Simulation summary

Calculations on the c-C5* → CCCCC* step on the Ru (101̄5) facet (ring-C5: a ring of bare carbon atoms) with r2SCAN+rVV10//rev-vdW-DF2 (remark: the same calculation in rev-vdW-DF2 missed its lab check) yield an intrinsic activation energy of the surface step, from the adsorbed reactant of 0.16 eV.
Calculations on *Mo(NH₂)F → *Mo(HF)(NH) on β-Mo₂N(001) (Mo/N termination) with rev-vdW-DF2 (remark: this method missed its lab check) yield an intrinsic activation energy of the surface step, from the adsorbed reactant of 2.43 eV.